Cu₂LaPt₃ (space group P6/mmm) was studied in r²SCAN, where its average volume of lanthanum atoms by Bader partitioning equals 20.5 Å³, its average volume of platinum atoms by Bader partitioning equals 20.0 Å³ and its average volume of copper atoms by Bader partitioning equals 11.8 Å³.